First-principles data

Compound; Space group; Theory; Result
KIrTe2; P-3m1; r2SCAN+rVV10; net moment 0.00 μB per atom
NbS2Br2; #12; r2SCAN+rVV10; "density 4.33 g/cm³; energy above competing phases -52 meV/atom; cohesive energy 4.19 eV/atom"